DFT results

DFT-r2SCAN predicts that rhombohedral MnIn2AlO6 (R3, #146) has a crystallographic density D_x of 6.279 g/cm3, an average distance from each atom to its closest neighbor of 1.971 Å, a cell parameter a of 5.224 Å, a c of 13.68 Å and an average distance from the Mn site to its 6 nearest neighbors of 2.044 Å.
DFT-HSE06 predicts that ZnGa2Se4 (Fd-3m) has a crystallographic density D_x of 5.627 g/cm3, an average distance from each atom to its closest neighbor of 2.513 Å, a cell parameter a of 10.71 Å and an average distance from the Se site to its 4 nearest neighbors of 2.561 Å. As measured, ZnGa2Se4 (phase not stated) has a density of 5.21 g/cm³ (structure assignment uncertain).
DFT-PBEsol predicts that orthorhombic Fe3PtPd4 (Pmmm, #47) has a crystallographic density D_x of 11.97 g/cm3, an average distance from each atom to its closest neighbor of 2.638 Å, a cell parameter a of 2.700 Å, a unit cell dimension b of 5.356 Å, a c of 7.560 Å and an average distance from the Pd site to its 12 nearest neighbors of 2.684 Å.
DFT-r2SCAN gives tetragonal Mg3TaAu4 (P4/mmm, #123) a crystallographic density D_x of 12.46 g/cm3, an average distance from each atom to its closest neighbor of 2.833 Å, a cell parameter a of 3.102 Å, a c of 14.43 Å and an average distance from the Ta site to its 14 nearest neighbors of 3.052 Å.
DFT-r2SCAN gives hexagonal CrMoC2 (P-6m2, #187) a crystallographic density D_x of 7.652 g/cm3, an average distance from each atom to its closest neighbor of 2.090 Å, a cell parameter a of 2.824 Å, a c of 5.404 Å and an average distance from the Cr site to its 6 nearest neighbors of 2.061 Å.
DFT-HSE06 predicts that monoclinic Cd2Al2SiGeO8F2 (C2, #5) has a crystallographic density D_x of 5.157 g/cm3, an average distance from each atom to its closest neighbor of 1.806 Å, a cell parameter a of 6.428 Å, a unit cell dimension b of 8.599 Å, a c of 7.043 Å and an interaxial angle β in the conventional cell of 115.5 degrees.
DFT-r2SCAN predicts that tetragonal Ta6TiRu (I4/mmm, #139) has a crystallographic density D_x of 14.90 g/cm3, an average distance from each atom to its closest neighbor of 2.793 Å, a cell parameter a of 4.620 Å, a c of 12.89 Å and an average distance from the Ti site to its 8 nearest neighbors of 2.787 Å.
DFT-r2SCAN gives orthorhombic RhNiCu2Al4 (Imma, #74) a crystallographic density D_x of 6.478 g/cm3, an average distance from each atom to its closest neighbor of 2.519 Å, a cell parameter a of 5.851 Å, a unit cell dimension b of 5.901 Å and a c of 11.78 Å.
DFT-PBEsol gives tetragonal MnPd2PtNi4 (P4/mmm, #123) a crystallographic density D_x of 11.66 g/cm3, an average distance from each atom to its closest neighbor of 2.577 Å, a cell parameter a of 3.719 Å, a c of 7.185 Å and an average distance from the Pd site to its 12 nearest neighbors of 2.600 Å.
DFT-r2SCAN gives La3Cu (Imm2) a crystallographic density D_x of 6.588 g/cm3, an average distance from each atom to its closest neighbor of 3.051 Å, a cell parameter a of 3.681 Å, a unit cell dimension b of 11.37 Å, a c of 5.784 Å and a shortest interatomic distance involving Cu of 3.042 Å.
DFT-r2SCAN gives tetragonal Ti2WFe3 (P4/mmm, #123) (remark: doubtful) a crystallographic density D_x of 9.184 g/cm3, an average distance from each atom to its closest neighbor of 2.589 Å, a cell parameter a of 2.983 Å, a c of 9.082 Å and an average Fe-site bond length (first coordination sphere) of 2.730 Å.
DFT-r2SCAN gives trigonal Ga4Al4N5As3 (P3m1, #156) a crystallographic density D_x of 4.734 g/cm3, an average distance from each atom to its closest neighbor of 2.125 Å, a cell parameter a of 3.148 Å, a c of 27.85 Å and an average distance from the N site to its 4 nearest neighbors of 1.927 Å.
DFT-r2SCAN gives tetragonal Cr3Ir4 (I4/mmm, #139) a crystallographic density D_x of 16.67 g/cm3, an average distance from each atom to its closest neighbor of 2.559 Å, a cell parameter a of 2.671 Å, a c of 25.83 Å and an average distance from the Ir site to its 12 nearest neighbors of 2.683 Å.
DFT-PBEsol gives tetragonal Pu3Ga (P4mm, #99) a crystallographic density D_x of 17.12 g/cm3, an average distance from each atom to its closest neighbor of 2.625 Å, a cell parameter a of 4.553 Å, a c of 3.750 Å and an average distance from the Ga site to its 12 nearest neighbors of 3.067 Å. When Pu3Ga (α (low temperature), partially ordered SrPb3 type, P4/mmm) is measured, the density is 14.42 g/cm³ (X-ray).
DFT-r2SCAN predicts that NbIrCuAl (P4/nmm) has a crystallographic density D_x of 10.89 g/cm3 and an average distance from each atom to its closest neighbor of 2.605 Å.
DFT-r2SCAN predicts that monoclinic CoCu11 (C2/m, #12) has a crystallographic density D_x of 9.142 g/cm3, an average distance from each atom to its closest neighbor of 2.526 Å, a cell parameter a of 8.396 Å, a unit cell dimension b of 7.615 Å, a c of 4.377 Å and an interaxial angle β in the conventional cell of 100.3 degrees.
DFT-r2SCAN gives hexagonal Zr4CdC2As (P-6m2, #187) a crystallographic density D_x of 6.835 g/cm3, an average distance from each atom to its closest neighbor of 2.491 Å, a cell parameter a of 3.409 Å, a c of 13.91 Å and an average distance from the Zr site to its 3 nearest neighbors of 2.334 Å.
DFT-HSE06 gives tetragonal PbAgAsS4 (I-4, #82) a crystallographic density D_x of 4.127 g/cm3, an average distance from each atom to its closest neighbor of 2.327 Å, a cell parameter a of 6.631 Å, a c of 9.484 Å and an average distance from the Pb site to its 4 nearest neighbors of 2.885 Å.
DFT-r2SCAN gives tetragonal ZrPd (P4/nmm, #129) a crystallographic density D_x of 8.775 g/cm3, an average distance from each atom to its closest neighbor of 2.773 Å, a cell parameter a of 3.445 Å, a c of 6.305 Å and an average distance from the Zr site to its 14 nearest neighbors of 3.133 Å.
DFT-HSE06 gives triclinic Li2HgGeS3Se (P1, #1) (P1 order with 50% unlike pairs) a crystallographic density D_x of 4.320 g/cm3, an average distance from each atom to its closest neighbor of 2.319 Å, a cell parameter a of 6.828 Å, a unit cell dimension b of 6.841 Å and a c of 8.026 Å.
DFT-PBEsol predicts that NpH2 (Fm-3m) (+2.4% biaxial strain in the (001) plane) (remark: not the ground state) has a crystallographic density D_x of 11.61 g/cm3, an average distance from each atom to its closest neighbor of 2.233 Å, a shortest Np–neighbor distance in the first coordination shell of 2.233 Å, a d_max from Np to its first coordination shell of 2.233 Å and an out-of-plane strain normal to (001) of -4.076 %. In experiments on unstrained NpH2 (fluorite, Fm-3m), the density is 10.41 g/cm³.
DFT-HSE06 predicts that CdZn5STe3Se2 (Pm) has a crystallographic density D_x of 5.328 g/cm3, an average distance from each atom to its closest neighbor of 2.513 Å, a cell parameter a of 7.289 Å, a unit cell dimension b of 4.194 Å, a c of 10.32 Å and an interaxial angle β in the conventional cell of 90.34 degrees.
r²SCAN+rVV10 gives cubic manganese ditelluride (Fd-3m, #227) a crystallographic density D_x of 6.333 g/cm3, an average distance from each atom to its closest neighbor of 2.708 Å, a cell parameter a of 10.92 Å and a shortest interatomic distance involving Mn of 2.708 Å. As measured, MnTe2 (Pa-3) has a density of 6.15 g/cm³ (from lattice constant).
DFT-r2SCAN gives monoclinic BaAl4S7 (C2/c, #15) a crystallographic density D_x of 2.575 g/cm3, an average distance from each atom to its closest neighbor of 2.301 Å, a cell parameter a of 16.61 Å, a unit cell dimension b of 11.02 Å, a c of 6.878 Å and an interaxial angle β in the conventional cell of 105.8 degrees.
DFT-HSE06 predicts that rhombohedral Ir4As4TeS3 (R3, #146) has a crystallographic density D_x of 10.49 g/cm3, an average distance from each atom to its closest neighbor of 2.380 Å, a cell parameter a of 8.402 Å, a c of 10.04 Å and an average distance from the As site to its 4 nearest neighbors of 2.435 Å.
DFT-r2SCAN gives rhombohedral InGa5B2N8 (R3m, #160) a crystallographic density D_x of 5.868 g/cm3, an average distance from each atom to its closest neighbor of 1.808 Å, a cell parameter a of 3.095 Å, a c of 61.09 Å and an average N-site bond length (first coordination sphere) of 1.900 Å.
DFT-PBEsol gives tetragonal NaPrRuH6 (P4_2/mmc, #131) a crystallographic density D_x of 4.989 g/cm3, an average distance from each atom to its closest neighbor of 1.884 Å, a cell parameter a of 4.985 Å and a c of 7.258 Å.
DFT-r2SCAN predicts that monoclinic Au2InSn (Pm, #6) (Pm order with 100% unlike pairs) has a crystallographic density D_x of 11.29 g/cm3 and an average distance from each atom to its closest neighbor of 2.823 Å.
DFT-PBEsol predicts that hexagonal FeCo4Mn (P6/mmm, #191) has a crystallographic density D_x of 8.783 g/cm3, an average distance from each atom to its closest neighbor of 2.328 Å, a cell parameter a of 3.986 Å, a c of 4.762 Å and an average distance from the Mn site to its 14 nearest neighbors of 2.561 Å.
r²SCAN+rVV10 gives Pb2H6Zn (P21/c) a crystallographic density D_x of 6.181 g/cm3, an average distance from each atom to its closest neighbor of 1.817 Å, a cell parameter a of 4.528 Å, a unit cell dimension b of 7.340 Å, a c of 8.021 Å and an interaxial angle β in the conventional cell of 101.7 degrees.
DFT-r2SCAN gives orthorhombic Ag2PbS3 (Cmc2_1, #36) a crystallographic density D_x of 5.649 g/cm3, an average distance from each atom to its closest neighbor of 2.518 Å, a cell parameter a of 12.51 Å, a unit cell dimension b of 7.176 Å, a c of 6.801 Å and an average distance from the Pb site to its 4 nearest neighbors of 2.562 Å.
DFT-r2SCAN gives Hf6GaAs2 (P3) a crystallographic density D_x of 12.41 g/cm3, an average distance from each atom to its closest neighbor of 2.751 Å, a cell parameter a of 7.281 Å, a c of 7.522 Å and an average distance from the Ga site to its 9 nearest neighbors of 2.799 Å.